Computed values

[r2SCAN+rVV10] SrIrCl6 in C2/c, at 300 K: median free path (heat carriers) = 14 nm, median speed (heat carriers) = 1.9 km/s, median lifetime (heat carriers) = 6.6 ps
[r2SCAN] dolomite CaMgC₂O₆, at T = 300 K: median free path (heat carriers) = 18 nm, median speed (heat carriers) = 3.8 km/s, median lifetime (heat carriers) = 4.3 ps
[r2SCAN+U] hexagonal NbCrBa₂O₆ in P6₃/mmc, hexagonal, at T = 300 K: median free path (heat carriers) = 78 nm, median speed (heat carriers) = 3.2 km/s, median lifetime (heat carriers) = 16 ps
[r2SCAN] SrPdF4 in I4/mcm, at 600 K: median free path (heat carriers) = 17 nm, median speed (heat carriers) = 2.3 km/s, median lifetime (heat carriers) = 6.5 ps
[r2SCAN] cubic BaSnO3 in Pm-3m, at 300 K: median free path (heat carriers) = 16 nm, median speed (heat carriers) = 3.3 km/s, median lifetime (heat carriers) = 6.8 ps
[r2SCAN] Ba2SrF6 in Immm, at 300 K: median free path (heat carriers) = 42 nm, median speed (heat carriers) = 2.3 km/s, median lifetime (heat carriers) = 15 ps
[r2SCAN+rVV10] monoclinic ordered Sc₂Te₂.₅Se₀.₅ in C2/m, monoclinic, at T = 600 K: median free path (heat carriers) = 13 nm, median speed (heat carriers) = 1.7 km/s, median lifetime (heat carriers) = 7.6 ps
[r2SCAN] tetragonal Zn₂La₂SbAsO₂ in P4mm, tetragonal, at T = 600 K: median free path (heat carriers) = 9.4 nm, median speed (heat carriers) = 2.2 km/s, median lifetime (heat carriers) = 4.7 ps
[r2SCAN] Ba2HfO4 in I4/mmm, at 300 K: median free path (heat carriers) = 26 nm, median speed (heat carriers) = 2.7 km/s, median lifetime (heat carriers) = 8.5 ps
[r2SCAN+rVV10] tetragonal GaInMgSe₄ in I-4, tetragonal, at T = 300 K: median free path (heat carriers) = 80 nm, median speed (heat carriers) = 1.9 km/s, median lifetime (heat carriers) = 36 ps
[r2SCAN] B6O in R-3m, at 300 K: median free path (heat carriers) = 740 nm, median speed (heat carriers) = 8.3 km/s, median lifetime (heat carriers) = 80 ps
[r2SCAN] ZnAl2O4 spinel in Fd-3m, at 300 K: median free path (heat carriers) = 110 nm, median speed (heat carriers) = 4.4 km/s, median lifetime (heat carriers) = 21 ps
[r2SCAN] Y2Ge2O7 in P43212, at 600 K: median free path (heat carriers) = 18 nm, median speed (heat carriers) = 2.9 km/s, median lifetime (heat carriers) = 4.7 ps
[r2SCAN] orthorhombic AlScCa₂S₅ in Cmc2₁, orthorhombic, at T = 300 K: median free path (heat carriers) = 7.0 nm, median speed (heat carriers) = 2.4 km/s, median lifetime (heat carriers) = 3.0 ps
[r2SCAN] IrSn2 in Fm-3m, at 600 K: median free path (heat carriers) = 6.3 nm, median speed (heat carriers) = 1.7 km/s, median lifetime (heat carriers) = 3.1 ps
[r2SCAN+U] La3MoO7 in P212121, at 300 K: median free path (heat carriers) = 23 nm, median speed (heat carriers) = 2.7 km/s, median lifetime (heat carriers) = 7.8 ps